a single V adatom on bare GaN(10-10) was studied in transition-state theory on PBEsol with r²SCAN+rVV10's prefactor (remark: the same calculation in r2SCAN+rVV10 missed its lab check on barriers; the adatom is metastable, as it's lower once it enters or rearranges the surface; assumes that the spin changes freely along the path; functionals disagree on its spin), where its site-to-site jump frequency per path along the second-easiest direction at 25 °C equals 2e-30 s⁻¹, its site-to-site jump frequency per path along the second-easiest direction at 100 °C equals 8.7e-22 s⁻¹, its site-to-site jump frequency per path along the second-easiest direction at 250 °C equals 6.1e-12 s⁻¹ and its site-to-site jump frequency per path along the second-easiest direction at 400 °C equals 1.8e-06 s⁻¹.
Within transition-state theory on r²SCAN+rVV10, a lone Al ad-atom on Cu(110) (remark: this method missed its lab check on barriers) is found to have a site-to-site jump frequency per path along the second-easiest direction at 25 °C of 4.2e-07 s⁻¹, a site-to-site jump frequency per path along the second-easiest direction at 100 °C of 0.0030 s⁻¹, a site-to-site jump frequency per path along the second-easiest direction at 250 °C of 74 s⁻¹ and a site-to-site jump frequency per path along the second-easiest direction at 400 °C of 20000 s⁻¹.